DFT results

reaction Rh(C2H4)2(Cp)* → Rh(cyclo[CCHCHCHCH])(C2H4)2* + H* on Rh(211) precovered with 7.9 NH per nm², periodic surface cell of 1.78 square nanometres
functional: harmonic transition-state theory on RPBE//rev-vdW-DF2
remark: may be too fast, as any rise to the separated fragments isn't counted; the reactant is unbound in this method, so this means little
log10 of the forward rate constant in s⁻¹ (200 °C): -2.2
log10 of the forward rate constant in s⁻¹ (300 °C): 0.3
log10 of the forward rate constant in s⁻¹ (400 °C): 2.1

dissociation of adsorbed Si₂Cl₆ into adsorbed SiCl₂SiCl₃ and Cl on Si/Ti-terminated C54 TiSi₂(131) (a < b < c setting)
functional: harmonic transition-state theory on optB88-vdW//rev-vdW-DF2
remark: the same calculation in rev-vdW-DF2 missed its lab check on barriers; the saddle is mainly another motion than the bond's breaking
log10 of the forward rate constant in s⁻¹ (200 °C): 11.2
log10 of the forward rate constant in s⁻¹ (300 °C): 11.4
log10 of the forward rate constant in s⁻¹ (400 °C): 11.6
log10 of the backward rate constant in s⁻¹ (300 °C, per site at unit coverages): -11.9
log10 of the reaction probability per collision from the gas (300 °C): 0.0

NiI* → Ni* + I* on Al-terminated NiAl(100)
functional: harmonic transition-state theory on RPBE//rev-vdW-DF2
log10 of the forward rate constant in s⁻¹ (200 °C): 9.3
log10 of the forward rate constant in s⁻¹ (300 °C): 9.8
log10 of the forward rate constant in s⁻¹ (400 °C): 10.2
log10 of the backward rate constant in s⁻¹ (300 °C, per site at unit coverages): 10.5

the reaction HCOOH* + Cl* → HCOO* + HCl* on Ir(111) precovered with 7.8 Cl per nm², 1.03 nm² cell
functional: harmonic transition-state theory on RPBE//rev-vdW-DF2
remark: the search may have missed a lower arrangement of the layer
log10 of the forward rate constant in s⁻¹ (200 °C, per site at unit coverages): -7.9
log10 of the forward rate constant in s⁻¹ (300 °C, per site at unit coverages): -4.8
log10 of the forward rate constant in s⁻¹ (400 °C, per site at unit coverages): -2.7
log10 of the backward rate constant in s⁻¹ (300 °C, per site at unit coverages): 0.3

the reaction CH3CH(CH3)OH* → CH3C(CH3)OH* + H* on Ru(0001) precovered with 4.9 C2H5 per nm², 1.02 nm² cell
functional: harmonic transition-state theory on optB88-vdW//rev-vdW-DF2
remark: the same calculation in rev-vdW-DF2 missed its lab check on clean surfaces' barriers; the layer has a lower arrangement that the search missed; the search may have missed a lower arrangement of the layer; may be too fast, as any rise to the separated fragments isn't counted
log10 of the forward rate constant in s⁻¹ (200 °C): -0.6
log10 of the forward rate constant in s⁻¹ (300 °C): 1.7
log10 of the forward rate constant in s⁻¹ (400 °C): 3.3
log10 of the reaction probability per collision from the gas (300 °C, if the layer doesn't block it): -9.8

1,3-CHD_ads → cyclo[CH₂CHCHCHCHCH]_ads + H_ads on the (111) facet of Pt, chd: 1,3-cyclohexadiene
functional: harmonic transition-state theory on RPBE//rev-vdW-DF2
log10 of the forward rate constant in s⁻¹ (200 °C): 5.5
log10 of the forward rate constant in s⁻¹ (300 °C): 6.8
log10 of the forward rate constant in s⁻¹ (400 °C): 7.7
log10 of the backward rate constant in s⁻¹ (300 °C, per site at unit coverages): 4.6
log10 of the reaction probability per collision from the gas (300 °C): -5.8

the reaction CH3CH2C* → CH3CHC* + H* on Al-terminated Ni2Al3(10-11)
functional: harmonic transition-state theory on optB88-vdW//rev-vdW-DF2
remark: the same calculation in rev-vdW-DF2 missed its lab check on barriers
log10 of the forward rate constant in s⁻¹ (200 °C): 2.7
log10 of the forward rate constant in s⁻¹ (300 °C): 4.5
log10 of the forward rate constant in s⁻¹ (400 °C): 5.8
log10 of the backward rate constant in s⁻¹ (300 °C, per site at unit coverages): 5.8

reaction SiH2I2* → SiHI2* + H* on Si-terminated PtSi(011) (axes b < a < c) precovered with 3.8 CH2CHCH2 per nm², periodic surface cell of 1.58 square nanometres
functional: harmonic transition-state theory on RPBE//rev-vdW-DF2
remark: the barrier may be too high, as the path starts above the reactants' lowest state; the layer rearranges into a higher form than its reference, and a lower one may exist; the reactant is unbound in this method, so this means little
log10 of the forward rate constant in s⁻¹ (200 °C): 0.6
log10 of the forward rate constant in s⁻¹ (300 °C): 2.7
log10 of the forward rate constant in s⁻¹ (400 °C): 4.2

SiF₂I* → SiFI* + F* on Si-terminated HfSi(210) (b < c < a)
functional: harmonic transition-state theory on rev-vdW-DF2
remark: this method missed its lab check on barriers
log10 of the forward rate constant in s⁻¹ (200 °C): 9.6
log10 of the forward rate constant in s⁻¹ (300 °C): 10.2
log10 of the forward rate constant in s⁻¹ (400 °C): 10.7
log10 of the backward rate constant in s⁻¹ (300 °C, per site at unit coverages): 10.0

CH₃CC(ads) → CH₂CC(ads) + H(ads) on Al/Cu-terminated θ-CuAl₂(101)
functional: harmonic transition-state theory on rev-vdW-DF2
remark: this method missed its lab check on barriers
log10 of the forward rate constant in s⁻¹ (200 °C): 1.4
log10 of the forward rate constant in s⁻¹ (300 °C): 3.3
log10 of the forward rate constant in s⁻¹ (400 °C): 4.7
log10 of the backward rate constant in s⁻¹ (300 °C, per site at unit coverages): 4.1

the reaction P(CH3)3* → P(CH3)2* + CH3* on Al/Cu-terminated η2-CuAl(001) (axes b < c < a)
functional: harmonic transition-state theory on r2SCAN+rVV10//rev-vdW-DF2
remark: the same calculation in rev-vdW-DF2 missed its lab check on barriers
log10 of the forward rate constant in s⁻¹ (200 °C): -6.8
log10 of the forward rate constant in s⁻¹ (300 °C): -3.2
log10 of the forward rate constant in s⁻¹ (400 °C): -0.7
log10 of the backward rate constant in s⁻¹ (300 °C, per site at unit coverages): -8.3
log10 of the reaction probability per collision from the gas (300 °C): -6.8

cleavage of one Mo–(CH₃)₃CN bond in adsorbed Mo((CH₃)₃CN)2(N(CH₃)₂)2 to give Mo((CH₃)₃CN)(N(CH₃)₂)2* + (CH₃)₃CN* on the Mo(321) slab precovered by 5.4 CO species per nm², periodic surface cell of 1.67 square nanometres
functional: harmonic transition-state theory on r2SCAN+rVV10//rev-vdW-DF2
remark: the same calculation in rev-vdW-DF2 missed its lab check on clean surfaces' barriers; the barrier may be far too high, as the path may not begin at the reactant's lowest pose; the layer rearranges into a higher form than its reference, and a lower one may exist; may be too fast, as any rise to the separated fragments isn't counted
log10 of the forward rate constant in s⁻¹ (200 °C): 4.9
log10 of the forward rate constant in s⁻¹ (300 °C): 6.0
log10 of the forward rate constant in s⁻¹ (400 °C): 6.8
log10 of the reaction probability per collision from the gas (300 °C, if the layer doesn't block it): 0.0

the reaction SiHCl3* → SiCl3* + H* on Si-terminated tetragonal MoSi2(112) precovered with 16.9 F per nm², 1.24 nm² cell
functional: harmonic transition-state theory on optB88-vdW//rev-vdW-DF2
remark: the same calculation in rev-vdW-DF2 missed its lab check on clean surfaces' barriers; the surface itself rearranges; the layer has a lower arrangement that the search missed; the layer rearranges into a higher form than its reference, and a lower one may exist; may include a further rebuilding of the surface; further bonds break past the saddle
log10 of the forward rate constant in s⁻¹ (200 °C): -23.1
log10 of the forward rate constant in s⁻¹ (300 °C): -16.9
log10 of the forward rate constant in s⁻¹ (400 °C): -12.6

bond scission in adsorbed PF₃ yielding PF₂* + F* on the Ni/Si termination of NiSi(010) (Miller indices for b < a < c)
functional: harmonic transition-state theory on RPBE//rev-vdW-DF2
log10 of the forward rate constant in s⁻¹ (200 °C): 6.0
log10 of the forward rate constant in s⁻¹ (300 °C): 7.1
log10 of the forward rate constant in s⁻¹ (400 °C): 7.9
log10 of the backward rate constant in s⁻¹ (300 °C, per site at unit coverages): -1.2
log10 of the reaction probability per collision from the gas (300 °C): -5.7

reaction Al(CH3CH(CH2)CH3)(N(CH3)2)* → Al(CH3CH(CH2)CH3)* + N(CH3)2* on Al-terminated D023-ZrAl3(110)
functional: harmonic transition-state theory on rev-vdW-DF2
remark: this method missed its lab check on barriers
log10 of the forward rate constant in s⁻¹ (200 °C): 5.9
log10 of the forward rate constant in s⁻¹ (300 °C): 7.2
log10 of the forward rate constant in s⁻¹ (400 °C): 8.2
log10 of the backward rate constant in s⁻¹ (300 °C, per site at unit coverages): 6.6

decomposition of chemisorbed or physisorbed CH₃CHCHC to surface-bound CH₃CCHC and H on Al/Ru-terminated RuAl(110)
functional: harmonic transition-state theory on RPBE//rev-vdW-DF2
log10 of the forward rate constant in s⁻¹ (200 °C): 5.4
log10 of the forward rate constant in s⁻¹ (300 °C): 6.6
log10 of the forward rate constant in s⁻¹ (400 °C): 7.4
log10 of the backward rate constant in s⁻¹ (300 °C, per site at unit coverages): 7.6

elementary step SiBrI₃* → SiBrI₂* + I* on the Si-terminated ZrSi₂(021) surface, axes c < a < b
functional: harmonic transition-state theory on RPBE//rev-vdW-DF2
remark: an adsorbed state has a lower form, perhaps behind a barrier; no saddle, as the path falls straight to the products; the reactant is unbound in this method, so this means little
log10 of the forward rate constant in s⁻¹ (200 °C): 13.0
log10 of the forward rate constant in s⁻¹ (300 °C): 13.1
log10 of the forward rate constant in s⁻¹ (400 °C): 13.1

elementary step SiH₄* → SiH₃* + H* on the Cl-precovered (8.8 per nm²) Si-terminated RhSi(011) surface of MnP type, axes b < a < c, periodic surface cell of 1.58 square nanometres
functional: harmonic transition-state theory on RPBE//rev-vdW-DF2
remark: the saddle is mainly another motion than the bond's breaking; the reactant is unbound in this method, so this means little
log10 of the forward rate constant in s⁻¹ (200 °C): 0.0
log10 of the forward rate constant in s⁻¹ (300 °C): 1.8
log10 of the forward rate constant in s⁻¹ (400 °C): 3.1

the reaction Al(CH3)2Cl* → Al(CH3)Cl* + CH3* on Al-terminated Al3Ta(110) precovered with 15.1 F per nm², 1.4 nm² cell
functional: harmonic transition-state theory on optB88-vdW//rev-vdW-DF2
remark: the same calculation in rev-vdW-DF2 missed its lab check on clean surfaces' barriers; the surface itself rearranges; the layer rearranges into a lower form than its reference; the layer has a lower arrangement that the search missed; the saddle has no imaginary mode on a rigid slab; counts from the reactant's rearranged layer; the search may have missed a lower arrangement of the layer; may include a further rebuilding of the surface; may be too fast, as any rise to the separated fragments isn't counted
log10 of the forward rate constant in s⁻¹ (200 °C): -10.6
log10 of the forward rate constant in s⁻¹ (300 °C): -6.8
log10 of the forward rate constant in s⁻¹ (400 °C): -4.1

reaction Ni(CO)4* → Ni(CO)3* + CO* on Ni-terminated δ-Ni2Si(100) (axes b < a < c) precovered with 22.9 Ni per nm², periodic surface cell of 1.05 square nanometres
functional: harmonic transition-state theory on RPBE//rev-vdW-DF2
remark: it may split as it lands; may be too fast, as any rise to the separated fragments isn't counted
log10 of the forward rate constant in s⁻¹ (200 °C): 12.6
log10 of the forward rate constant in s⁻¹ (300 °C): 12.6
log10 of the forward rate constant in s⁻¹ (400 °C): 12.6

splitting of surface-bound SiH₄ into adsorbed SiH₃ and one hydrogen adatom on the silicon-terminated (101̄2) face of TaSi₂ precovered with 6.5 iodine atoms per square nanometer, periodic surface cell of 1.53 square nanometres
functional: harmonic transition-state theory on r2SCAN+rVV10//rev-vdW-DF2
remark: the same calculation in rev-vdW-DF2 missed its lab check on clean surfaces' barriers; the surface itself rearranges; an adsorbed state may be short-lived; the barrier may be far too high, as the path may not begin at the reactant's lowest pose; the layer rearranges into a higher form than its reference, and a lower one may exist; the search may have missed a lower arrangement of the layer; getting through the layer probably has a higher barrier
log10 of the forward rate constant in s⁻¹ (200 °C): -0.1
log10 of the forward rate constant in s⁻¹ (300 °C): 1.6
log10 of the forward rate constant in s⁻¹ (400 °C): 2.8

reaction Co(acac)3* → Co(CH3C(O)CHC(CH2)O)(acac)2* + H* on Si-terminated CoSi2(111) precovered with 4.0 CH3 per nm², 1.49 nm² cell, acac: acetylacetonate
functional: harmonic transition-state theory on optB88-vdW//rev-vdW-DF2
remark: the same calculation in rev-vdW-DF2 missed its lab check on clean surfaces' barriers; may be too fast, as any rise to the separated fragments isn't counted
log10 of the forward rate constant in s⁻¹ (200 °C): -1.3
log10 of the forward rate constant in s⁻¹ (300 °C): 1.1
log10 of the forward rate constant in s⁻¹ (400 °C): 2.8
log10 of the reaction probability per collision from the gas (300 °C, if the layer doesn't block it): -9.2